First-principles data

Crystal; Space group; Case; Method; Remark; Result
H2PdZr2; I4/mmm; (100) facet, film 7.9 angstroms in thickness; DFT-r2SCAN; -; WF 3.9 eV
Cd5S6Zn; Pm; neutral Cd-site vacancy (site 4 of 5), supercell size: 24 atoms; DD-RSH-CAM; -; "calculated E_gap (HOMO-LUMO) 0.000 eV; net magnetic moment of the simulation cell (spin only) 2 μ_B; largest on-site spin moment 0.327 μ_B"
Ag2Co5Ni; Cm; -; DFT-r2SCAN; -; "electronic density of states near the Fermi level (within about 0.4 eV) 0.881 states/eV per atom; spin polarization near the Fermi level -69.64 %; largest on-site spin moment 1.939 μ_B"
Cu2GdSi2; I4/mmm; (100) facet, film 4.0 angstroms in thickness; TM; doubtful: it includes the strain energy of another functional's geometry; surface energy γ 1.9 J/m²
AgNiO2; -; (100)-cut slab, approximately 10 Å thick, indexed in the ordered unit cell, with Se on the outermost O sites; HISS; -; calculated electronic band gap 0.0 eV
HfS3Se3Zr2; -; 2D sheet; SG4; -; E_vac − E_VBM 5.6 eV
Al2CaMgPt2; P-3m1; -; DFT (LDA); -; electronic density of states near the Fermi level (within about 0.2 eV) 0.402 states/eV per atom
Fe4AlSi3; P4/mmm; -; DFT-PBEsol; -; electronic density of states near the Fermi level (within about 0.4 eV) 0.534 states/eV per atom
BRbS3; P2_1/c; (001) facet, film 5.6 angstroms in thickness; DFT-PBEsol; -; calculated min. direct gap 2.122 eV
YHfNi2Al4; Amm2; -; DFT-PBEsol; without LO-TO splitting; highest Γ-point phonon frequency 405 1/cm
BaPdAgSb2; P4/nmm; -; DFT-PBEsol; -; electronic density of states near the Fermi level (within about 0.4 eV) 0.363 states/eV per atom
Cs2NiCl5; I4mm; neutral Cs vacancy, 32-atom cell; optB86b-vdW; -; "net magnetic moment of the simulation cell (spin only) 3.001 μ_B; largest on-site spin moment 0.553 μ_B"
GaHSiSr; P3m1; (11-20) facet, film 8.3 angstroms in thickness; DFT-PBEsol; -; surface energy γ 0.9 J/m²
Br3Cu2HgI; Cm; neutral Br-site vacancy (site 1 of 2), supercell size: 35 atoms; DFT-HSE06; doubtful: a missing or small moment may come from starting with too little spin, or none; "calculated largest spacing between adjacent energy levels near the Fermi level 1.750 eV; calculated E_gap (HOMO-LUMO) 0.000 eV"
AlCu14Sn; Amm2; -; HISS; -; electronic density of states near the Fermi level (within about 0.4 eV) 0.217 states/eV per atom
NbPd; C2/m; -; MS1; doubtful: it includes the strain energy of another functional's geometry; formation energy -0.3 eV per atom